First-principles data

We ran r2SCAN+rVV10 on triclinic As2 Au1 Sn4 in P1̄ and found that its electrons per atom (filled shells, Au 5d) is 9.6, its band centre from the Fermi level (filled shells, Au 5d) is -5.13 eV, its electrons per atom (filled shells, Sn 5s) is 1.6, its band centre from the Fermi level (filled shells, Sn 5s) is -6.85 eV, its electrons per atom (filled shells, Sn 5p) is 2.3 and its band centre from the Fermi level (filled shells, Sn 5p) is -3.56 eV.
When Ni2AuTe3 in P-3m1 is calculated with DFT-r2SCAN, the electrons per atom (filled shells, Te 5p) is 4.2 and the band centre from the Fermi level (filled shells, Te 5p) is -3.39 eV.
We ran r2SCAN+U on monoclinic Cu3 Fe2 O18 Se6 in P2₁/c and found that its electrons per atom (filled shells, Cu 3d) is 9.2, its band centre from the valence band top (filled shells, Cu 3d) is -3.41 eV, its electrons per atom (filled shells, Fe 3d) is 5.6, its band centre from the valence band top (filled shells, Fe 3d) is -5.91 eV, its electrons per atom (filled shells, Se 4p) is 2.1 and its band centre from the valence band top (filled shells, Se 4p) is -4.99 eV.
We ran r2SCAN+rVV10 on triclinic C₉H₆N₃O₇Tb in P1̄ and found that its electrons per atom (filled shells, Tb 5d) is 1.2, its band centre from the valence band top (filled shells, Tb 5d) is -4.34 eV, its electrons per atom (filled shells, C 2p) is 2.2, its band centre from the valence band top (filled shells, C 2p) is -5.70 eV, its electrons per atom (filled shells, O 2p) is 4.7 and its band centre from the valence band top (filled shells, O 2p) is -3.83 eV.
When LaRh2O6 in P-31m is calculated with DFT-r2SCAN, the electrons per atom (filled shells, La 5d) is 1.0, the band centre from the valence band top (filled shells, La 5d) is -3.89 eV, the electrons per atom (filled shells, La 4f) is 0.2, the band centre from the valence band top (filled shells, La 4f) is -2.65 eV, the electrons per atom (filled shells, Rh 4d) is 6.8 and the band centre from the valence band top (filled shells, Rh 4d) is -3.74 eV.
When monoclinic Al2 Ni1 Zr2 in C2/c is calculated with DFT-r2SCAN, the electrons per atom (filled shells, Zr 4d) is 3.1, the band centre from the Fermi level (filled shells, Zr 4d) is -1.61 eV, the electrons per atom (filled shells, Ni 3d) is 8.8, the band centre from the Fermi level (filled shells, Ni 3d) is -2.17 eV, the electrons per atom (filled shells, Al 3p) is 2.4 and the band centre from the Fermi level (filled shells, Al 3p) is -2.65 eV.
We ran DFT-r2SCAN on hexagonal Ge3 Ir6 Si1 Sr1 in P6̄m2 and found that its electrons per atom (filled shells, Si 3p) is 2.7 and its band centre from the Fermi level (filled shells, Si 3p) is -5.58 eV.
When Sr8Au3In4N5 in Immm is calculated with DFT-r2SCAN, the electrons per atom (filled shells, N 2p) is 4.7 and the band centre from the Fermi level (filled shells, N 2p) is -2.55 eV.
When triclinic C₂₂H₁₀Br₂F₄ in P1̄ is calculated with r2SCAN+rVV10, the electrons per atom (filled shells, C 2p) is 2.7, the band centre from the valence band top (filled shells, C 2p) is -5.28 eV, the electrons per atom (filled shells, H 1s) is 0.7, the band centre from the valence band top (filled shells, H 1s) is -6.09 eV, the electrons per atom (filled shells, Br 4p) is 4.9 and the band centre from the valence band top (filled shells, Br 4p) is -3.37 eV.
We ran DFT-r2SCAN on tetragonal Al2 La3 Zn1 in P4/mmm and found that its electrons per atom (filled shells, Al 3p) is 1.9 and its band centre from the Fermi level (filled shells, Al 3p) is -1.36 eV.
We ran DFT-r2SCAN on LiLaGeO4 in Pbcn and found that its electrons per atom (filled shells, Ge 4p) is 1.0, its band centre from the valence band top (filled shells, Ge 4p) is -3.45 eV, its electrons per atom (filled shells, O 2p) is 5.0 and its band centre from the valence band top (filled shells, O 2p) is -1.75 eV.
We ran r2SCAN+rVV10 on monoclinic C₁₃H₁₆FNO in P2₁ and found that its electrons per atom (filled shells, C 2p) is 2.8, its band centre from the valence band top (filled shells, C 2p) is -4.28 eV, its electrons per atom (filled shells, H 1s) is 0.7, its band centre from the valence band top (filled shells, H 1s) is -4.66 eV, its electrons per atom (filled shells, O 2p) is 4.7 and its band centre from the valence band top (filled shells, O 2p) is -2.30 eV.
We ran DFT-r2SCAN on triclinic Ca1 O10 Rb2 Si4 in P1̄ and found that its electrons per atom (filled shells, Rb 4p) is 6.0, its band centre from the valence band top (filled shells, Rb 4p) is -8.63 eV, its electrons per atom (filled shells, Si 3p) is 0.9, its band centre from the valence band top (filled shells, Si 3p) is -4.57 eV, its electrons per atom (filled shells, O 2p) is 5.2 and its band centre from the valence band top (filled shells, O 2p) is -2.57 eV.
We ran DFT-r2SCAN on tetragonal Ir1 Mg4 Ni1 in P4/mmm and found that its electrons per atom (filled shells, Ni 3d) is 9.1, its band centre from the Fermi level (filled shells, Ni 3d) is -1.74 eV, its electrons per atom (filled shells, Ir 5d) is 8.7 and its band centre from the Fermi level (filled shells, Ir 5d) is -2.22 eV.
When NaCa2LaO4 in P2/m is calculated with DFT-r2SCAN, the electrons per atom (filled shells, La 5d) is 1.3, the band centre from the valence band top (filled shells, La 5d) is -1.95 eV, the electrons per atom (filled shells, La 4f) is 0.3, the band centre from the valence band top (filled shells, La 4f) is -1.04 eV, the electrons per atom (filled shells, O 2p) is 5.2 and the band centre from the valence band top (filled shells, O 2p) is -1.29 eV.
We ran DFT-r2SCAN on tetragonal Ba1 In5 Sc4 in P4/mmm and found that its electrons per atom (filled shells, In 5p) is 2.5 and its band centre from the Fermi level (filled shells, In 5p) is -2.42 eV.
When orthorhombic Rh6 Sn1 Zn5 in Cmmm is calculated with DFT-r2SCAN, the electrons per atom (filled shells, Sn 5p) is 2.8 and the band centre from the Fermi level (filled shells, Sn 5p) is -4.28 eV.
We ran r2SCAN+rVV10 on monoclinic germanium monophosphide and found that its electrons per atom (filled shells, Ge 4s) is 1.3, its band centre from the valence band top (filled shells, Ge 4s) is -9.85 eV, its electrons per atom (filled shells, Ge 4p) is 2.5, its electrons per atom (filled shells, P 3p) is 3.5 and its band centre from the valence band top (filled shells, P 3p) is -3.73 eV.
We ran DFT-r2SCAN on monoclinic Ag2 F6 La1 in C2/m and found that its electrons per atom (filled shells, F 2p) is 5.6 and its band centre from the Fermi level (filled shells, F 2p) is -3.66 eV.
We ran DFT-r2SCAN on hexagonal In2 Ir12 Si7 in P6̄ and found that its electrons per atom (filled shells, Si 3p) is 2.7 and its band centre from the Fermi level (filled shells, Si 3p) is -5.08 eV.
We ran DFT-r2SCAN on orthorhombic Hg₂Zn₂O₂(SeO₄)₂·H₂O in Pbcm and found that its electrons per atom (filled shells, Hg 5d) is 9.8, its band centre from the valence band top (filled shells, Hg 5d) is -4.74 eV, its electrons per atom (filled shells, Zn 3d) is 9.9, its band centre from the valence band top (filled shells, Zn 3d) is -3.91 eV, its electrons per atom (filled shells, H 1s) is 0.4 and its band centre from the valence band top (filled shells, H 1s) is -7.06 eV.
When LaAuIn3 in I4mm is calculated with DFT-r2SCAN, the electrons per atom (filled shells, La 5d) is 2.0, the band centre from the Fermi level (filled shells, La 5d) is -2.10 eV, the electrons per atom (filled shells, La 4f) is 0.2, the band centre from the Fermi level (filled shells, La 4f) is -1.34 eV, the electrons per atom (filled shells, Au 5d) is 9.5 and the band centre from the Fermi level (filled shells, Au 5d) is -5.13 eV.
We ran DFT-r2SCAN on tetragonal Pd2 Sn1 Y5 in I4/mcm and found that its electrons per atom (filled shells, Sn 5p) is 3.3 and its band centre from the Fermi level (filled shells, Sn 5p) is -2.15 eV.
We ran DFT-r2SCAN on rhombohedral Ag1 Ni2 Pd1 Sc4 in R3̄m and found that its electrons per atom (filled shells, Ag 4d) is 9.7 and its band centre from the Fermi level (filled shells, Ag 4d) is -5.75 eV.